At the HSE06//r2SCAN+rVV10 level, initially clean GaAs(110) after adsorption of 8.9 Cl atoms per nm² (1.35 nm² supercell) (remark: a rebuilt layer, which a real surface needn't reach; r2SCAN+rVV10 missed its lab check on level shifts) shows a shift of the vacuum level from the unmodified surface, relative to the potential deep in the slab of 1.00 eV.
At the ωB97X-D3(BJ) level, gaseous SiCl2(AsH3) (name: (arsine)dichlorosilicon) shows a Hirshfeld atomic charge of Si of 0.11 e, a Hirshfeld partial charge on each chlorine atom of -0.20 e and a Hirshfeld charge on the arsine ligand of 0.29 e.
At the optB88-vdW//r2SCAN+rVV10 level, the reaction Et2S → C4H9S* + H* (by C-H scission, with the H going to the surface's N; Et2S = diethyl sulfide) on clean TiN(100) surface (surface cell area 1.16 nm²) (remark: not checked against measurements) shows a reaction energy before product desorption, relative to the separated reactants of 0.11 eV.
According to rev-vdW-DF2, the sublimation of crystalline ZrCl₄ as intact molecules (chain compound of P2/c symmetry, 2 formula units per primitive unit cell) (remark: this method missed its lab check on differences between like compounds) has a vibrational zero-point energy of the vapour relative to the solid of -2.9 kJ/mol.
According to HISS, a single Cl-for-O substitution in a low-density model of amorphous InGaZnO₄ at 5.24 g/cm³ (O position with first-shell Zn at 2.02, 2.04 Å and In at 2.22, 2.23 Å in the undefected host, EF at the CB minimum, (1/2)Cl₂ and (1/2)O₂ as energy references) (remark: a learned potential made the glass; not checked against measurements; one site in one model) has a formation energy in charge state +1 of 1.59 eV and a formation energy in charge state -1 of 2.47 eV.
According to PBE0-D3(BJ), gaseous AlMe2Cl(thf) (thf: tetrahydrofuran) has a molecular dipole of 5.86 D, a highest occupied molecular orbital (HOMO) energy of -7.06 eV, a computed E_LUMO − E_HOMO of 6.58 eV, a zero-point vibrational energy (ZPVE) of 505.8 kJ/mol, a standard molar entropy at 298 K of 469 J/(mol K) and a harmonic ν̃ of the most intense IR band of 727 cm^-1.
According to r2SCAN, In1 P1 (F4̄3m, #216) (one-dimensional strain normal to (111), laterally clamped) has a true tensile stress σ at ε = 18% of 11.7 GPa.
According to r2SCAN+rVV10, polar orthorhombic (Pca21) Hf₀.₅Zr₀.₅O₂ with Al on 6.25% of the cation sites and compensating vacancies on 1.56% of the O sites (ε = -1% (biaxial), (111) film, Hf₁₅Zr₁₅Al₂O₆₃ SQS supercell, uniform P reversal, spacer and polar layers trading places) (remark: this method missed its lab check; real films switch at far lower fields) has a homogeneous-switching coercive field from the path's steepest slope, forward of 7.2 MV/cm and an intrinsic coercive field from max. dE/dP along the path, backward switching of 5.1 MV/cm.
According to r2SCAN+rVV10, a free-standing wurtzite (P6_3mc) GaN(112̄0) slab with 16 cation layers (nothing adsorbed on either face) (remark: not checked against measurements) has an ECoN in cation layer 1 from the surface (mean of both sides) of 3.0, an ECoN in cation layer 2 from the surface (mean of both sides) of 4.0, an ECoN in cation layer 3 from the surface (mean of both sides) of 4.0, an ECoN in cation layer 4 from the surface (mean of both sides) of 4.0, an ECoN in cation layer 5 from the surface (mean of both sides) of 4.0 and an ECoN in cation layer 6 from the surface (mean of both sides) of 4.0.
At the r2SCAN+rVV10 level, tetrakis(dimethylamido)hafnium adsorbed on a full inhibitor layer of dichlorodimethylsilane (bound by SiMe2Cl2 + H* → SiC2H6Cl* + HCl; 2.8 per nm²) on non-crystalline SiO₂ with 4.1 surface OH groups per square nanometer (surface cell area 1.45 nm²) (remark: one patch of a glass that a learned potential made; the slab has a lower form) shows a closest approach of the molecule's Hf to any inhibitor H atom of 3.03 angstrom, a height of the precursor Hf atom above the topmost heavy atom of the undisturbed layer of 2.5 angstrom and a Bader charge of the adsorbate of 0.01 e.
According to r2SCAN+rVV10//rev-vdW-DF2, the reaction Nb(CH3O)5(g) + Si2H6(g) → NbSi2(s) + 5 CO(g) + 21/2 H2(g) (remark: this method missed its lab check, putting depositions too far uphill) has an electronic energy of reaction of 10.24 eV, a ΔG_rxn (200 °C, each gas at 1 bar) of 0.24 eV, a ΔG_rxn (300 °C, each gas at 1 bar) of -1.43 eV and a ΔG_rxn (400 °C, each gas at 1 bar) of -3.12 eV.
At the HISS level, V_O with 2 added H near the a-HfO₂/a-In₂O₃ interface (d_int = 5.4 Å (in a-HfO₂, from interface #1)) (remark: one site in one model; a nearby site is lower; a lower state of another sort isn't counted; a lower structure may be missing; not checked against measurements) shows a binding energy of 2 H relative to free atoms (positive = bound), in charge state +2 before and after of 5.42 eV.
At the ωB97M-V//ωB97X-D3(BJ) level, the gas-phase dissociation InBr3(CO)⁺ → InBr2(CO) + Br⁺ (remark: not checked against measurements) shows a D(0 K) of 5.07 eV.
According to HSE06, wurtzite ZnO with Sr on 4.17% of the cation sites (stress-free, one quasi-random Zn46Sr2O48 cell) (remark: this method missed its lab check) has a computed electronic band gap (counting any defect levels) of 2.61 eV.
According to PBE0-D3(BJ)//ωB97X-D3(BJ), the gas-phase dissociative electron attachment e⁻ + NiF(dmamp) → NiF + dmamp⁻ (dmamp: 1-dimethylamino-2-methyl-2-propoxo) (remark: not checked against measurements) has a thermochemical reaction threshold ΔE(0 K) of 2.80 eV.
At the r2SCAN on HSE06 geometries level, N on O's site next to N on O's site in alpha-Al2O3 (R-3c) (charge +2, spin 1, about C1 symmetry) (remark: such values missed their lab check; not corrected for spin contamination) shows a spin-spin contribution to the zero-field splitting D of 20339 MHz and a magnitude of the spin-spin contribution to the fine-structure parameter E of 193 MHz.
According to transition-state theory on rev-vdW-DF2//r2SCAN+rVV10, the reaction AlMe3 → C3H8Al* + H* (by C-H scission; AlMe3 = trimethylaluminium) at a full inhibitor layer of (dimethylamino)trimethylsilane (bound by SiMe3(NMe2) → SiC5H14N* + ½ H2; 1.9 per nm²) on clean ruthenium (0001) surface (cell footprint 1.57 nm², gas pressure set to 10 Pa) (remark: not checked against measurements; from a constrained structure, not a true saddle; the inhibitors move aside, over an unknown barrier; the top may be a constrained point on the way into the layer; with estimated vibrations) has a log10 of the forward rate constant from the adsorbed state (s⁻¹) at 250 °C of 6.7.
At the r2SCAN level, N1 Ta1 (P6̄m2, #187) (isostructural with WC, tensile axis [0001], superposed isotropic tensile stress held at 2 GPa, remaining stresses relaxed, stress and strain with respect to the hydrostatically expanded crystal) (remark: past the first instability in r2SCAN) shows a deformation enthalpy at 32.5% elongation of 1707.6 meV atom⁻¹, a deformation enthalpy at 35% elongation of 1899.8 meV atom⁻¹ and a deformation enthalpy at 37.5% elongation of 2088.0 meV atom⁻¹.
At the DD-r2SCAN level, the vacancy–H complex (V_{N}–Hᵢ) in β-Si₃N₄ (P6₃/m, #176) (lowest-energy configuration for each charge state) (remark: not checked against measurements) shows a V_rel (q = +2, EF = VBM) of 3.0 Å3, a ΔV_rel (q = +2, EF = EC) of 7.5 Å3, a biaxial strain coefficient of the formation energy ((001) plane, tensile strain positive) in charge state +2, Fermi energy at the valence-band maximum of -157 meV/%, a strain derivative of the defect formation energy for uniaxial stress along [100] (tensile strain positive), charge state +2, EF at the VBM, minimum over defect orientations of -59 meV/% and a max ∂E_form/∂ε for [100] uniaxial stress, tension positive, maximum taken over orientations, charge state q = +2, εF = VBM of -18 meV/%.
According to PBEsol, BiScO₃ in its perovskite form (R3c, stress-free, axes apc ≤ bpc ≤ cpc) has a lattice constant a of 4.070 angstrom, a cell length b of 4.070 angstrom, a c of 4.070 angstrom and a cell volume per formula unit of 67.42 Å3.
According to r2SCAN + a Boltzmann size-effect model, Cu3Ti-type Cu₃Sn (top surface (011), transport within that plane at right angles to [100], monocrystalline, completely diffuse boundary scattering, cell chosen with a < b) (remark: not checked against measurements; its bulk resistivity comes from a calculation that missed its lab check) has a resistivity of a 5 nm wide square wire at 295 K of 23.4 μΩ cm, a resistivity of a 10 nm wide square wire at 295 K of 15.1 μΩ cm and a resistivity of a 20 nm wide square wire at 295 K of 10.8 μΩ cm.
According to r2SCAN+rVV10, Hf₀.₅Zr₀.₅O₂ in the tetragonal P42/nmc structure with Sb replacing 18.8% of the cations, charge-balanced by vacancies on 4.69% of the O sites (fully relaxed, single Hf₁₃Zr₁₃Sb₆O₆₁ SQS) (remark: not checked against measurements; the tetragonal cell is distorted, and is tetragonal only on average; the cell is held, and may deform if free) has a tr(ε∞)/3 of 5.22.
According to HSE06, N substituting for O in a stack of amorphous SiO₂ sandwiched between TiN(001) electrodes, with 1.7 nm⁻² of excess O (at interface 1, 1.9 Å away from the last atomic plane of the electrode, bonded to 2×Si and 1×Ti, 8.6×10¹³ cm⁻²) (remark: one site in one model; only its sign was checked against measurements) has an electron barrier shift (positive for an increase in effective work function) of 0.24 eV.
At the LAK on r2SCAN geometries level, an O atom (bonded to 2 In and 2 Zn; 3.26 Å from the defect) at interstitial H (charge -1; as a hydroxyl; nearest metals Zn at 2.4 Å, In at 2.5 Å, In at 2.6 Å, In at 2.9 Å and In at 3.1 Å) in amorphous indium gallium zinc oxide with an atomic ratio of In:Ga:Zn = 5:1:3 (remark: such values missed their lab check; a learned potential made the glass; it may ionize in a larger cell; metals trap two of the electrons, and in HSE06 such forms are almost never as stable as charge +1; includes a lasting rearrangement of the glass) shows a ¹⁷O quadrupole coupling constant (C_Q) of 3.00 MHz.
According to HISS + transition-state theory with r2SCAN prefactors, an O vacancy in amorphous In-Ga-Zn oxide (In:Ga:Zn = 3:2:1) (174-atom sample no. 1) (remark: a learned potential made the glass; not checked against measurements; the highest saddle's energy is only estimated) has a trap-limited defect diffusivity at 100 °C as log10(D in cm²/s), EF at the CBM, trapping in charge state 0 of -26.4, a trap-limited defect diffusivity at 200 °C as log10(D in cm²/s), EF at the CBM, trapping in charge state 0 of -20.8, a trap-limited defect diffusivity at 300 °C as log10(D in cm²/s), EF at the CBM, trapping in charge state 0 of -17.2 and a trap-limited defect diffusivity at 400 °C as log10(D in cm²/s), EF at the CBM, trapping in charge state 0 of -14.6.
At the r2SCAN-D4//ωB97X-D3(BJ) level, the gas-phase dissociative ionization e⁻ + RuMe4 → RuMe3 + CH3⁺ + 2 e⁻ (remark: not checked against measurements) shows a thermochemical reaction threshold ΔE(0 K) of 12.76 eV.
According to HSE06 on r2SCAN geometries, an In atom (neighbours O at 2.08, 2.12, 2.12, 2.15 and 2.53 Å; nearest metal Ga at 3.07 Å; 4.18 Å from the defect) at an O vacancy (charge +1; the missing O was bonded to 1 In, 1 Ga and 2 Zn; nearest metals Zn at 1.9 Å, Zn at 1.9 Å, In at 2.2 Å, Ga at 2.9 Å and Ga at 3.6 Å) in amorphous indium gallium zinc oxide with an atomic ratio of In:Ga:Zn = 1:1:2 (remark: not checked against measurements; a learned potential made the glass; it may ionize in a larger cell; this method's Ga and In couplings were 30 to 70% too small in two measured radicals; the isotropic part lacks core polarization; this form is never the stable one in HSE06) has a ¹¹⁵In isotropic hyperfine coupling constant of 88.0 MHz, a ¹¹⁵In A-tensor principal value (smallest by absolute value) of 87.0 MHz, a second-strongest principal hyperfine coupling to the indium-115 nucleus of 87.0 MHz and a ¹¹⁵In hyperfine coupling tensor principal component (largest in magnitude) of 89.0 MHz.
At the HISS level, missing O atom with N added, near the boundary of amorphous HfO₂ on amorphous InGa₃Zn₂O₈ (d_int = 1.0 Å (in a-HfO₂, from interface #1)) (remark: one site in one model; includes a wider rearrangement of the stack; not checked against measurements) shows an energy required to remove the N atom to a free neutral atom at fixed defect charge +1 of 4.34 eV.
According to HSE06 on r2SCAN geometries, an O atom (neighbours Ga at 1.81 Å (which has 3 O), Ga at 1.92 Å (6 O), Ga at 1.94 Å (5 O); 3.24 Å from the defect) at an O vacancy (charge +1; the missing O was bonded to 1 In, 2 Ga and 1 Zn; nearest metals Ga at 1.7 Å, Zn at 2.0 Å, Ga at 2.3 Å, In at 2.4 Å and Ga at 3.5 Å) in amorphous indium gallium zinc oxide with an atomic ratio of In:Ga:Zn = 1:4:1 (remark: a learned potential made the glass; this form is never the stable one in HSE06) has a s-channel spin population in the atom's projector augmented-wave sphere of 0.003 electrons and an α minus β p-electron population in the atom's PAW sphere of 0.043 electrons.
According to r2SCAN+rVV10, polar orthorhombic (Pca21) ZrO₂ with Ba on 3.12% of the cation sites and compensating vacancies on 1.56% of the O sites ((001) epitaxial film, +2% biaxial strain, alloy modeled by one Zr₃₁BaO₆₃ SQS) (remark: not checked against measurements) has a computed electronic band gap (counting any defect levels) of 4.07 eV.
At the HISS level, missing O atom with F added, near the boundary of amorphous Al₂O₃ on amorphous SiO₂ (d_int = 1.2 Å (in a-Al₂O₃, from interface #1)) (remark: one site in one model; a nearby site is lower; a lower state of another sort isn't counted; includes a wider rearrangement of the stack; a lower structure may be missing; not checked against measurements) shows a binding energy Eb referenced to an isolated F atom, positive for a bound state, for the Fermi level at the valence band maximum of amorphous Al₂O₃ of 2.96 eV and a F binding energy with EF at midgap of a-Al₂O₃ (free-atom reference, positive = bound) of 6.21 eV.
According to PBEsol, CaZrO₃ in its perovskite form ((001)-oriented film under +1% biaxial strain, space group P21/m, pseudocubic axes with a ≤ b, single domain, 0 K, constant strain) (remark: not checked against measurements) has an avg. static dielectric constant κ of 50.4, a static k value in the film thickness direction of 29.6, a static dielectric constant along a of 37.7, a static relative permittivity along the b axis of 83.9 and a static dielectric tensor component εcc of 29.5.